Crystal, Space group, System, Functional, Result
NbMoSe4, "P-6m2, #187", -, GGA-PBEsol, density of states within about 0.2 eV of the Fermi level 0.470 states/eV per atom
Zr5CN4, "C2/m, #12", +3% biaxial strain in the (100) plane, GGA-PBEsol, "density of states within about 0.2 eV of the Fermi level 0.297 states/eV per atom; energy relative to the unstrained cell 32.68 meV/atom; mean in-plane stress, positive in tension 14.19 GPa"
AuZnGaAs2, "P2/m, #10", on the lattice of AgZnGaAs2, GGA-PBE, density of states within about 0.2 eV of the Fermi level 0.334 states/eV per atom
CdCoO3, "P4/mmm, #123", at 4 GPa, GGA-PBE, density of states within about 0.2 eV of the Fermi level 0.602 states/eV per atom; spin polarisation near the Fermi level -73.24 %; largest spin moment on one atom 1.614 μB
Sr2TiNbO6, P4/mmm, "+3% biaxial strain in the (001) plane, other dimensions held", r²SCAN, "density of states within about 0.2 eV of the Fermi level 0.240 states/eV per atom; energy relative to the unstrained cell 29.32 meV/atom; mean in-plane stress, positive in tension 11.40 GPa"
WReS3Se, "P3m1, #156", -, LDA, density of states within about 0.2 eV of the Fermi level 0.590 states/eV per atom; largest spin moment on one atom 0.000 μB
SnCuO2, "P4mm, #99", -, vdW-DF, density of states within about 0.2 eV of the Fermi level 0.454 states/eV per atom; mean Fermi velocity 3.106 10⁵ m/s
MoRu, P-6m2, -1.2% biaxial strain in the (0001) plane, LDA, density of states within about 0.2 eV of the Fermi level 0.836 states/eV per atom; mean Fermi velocity 5.468 10⁵ m/s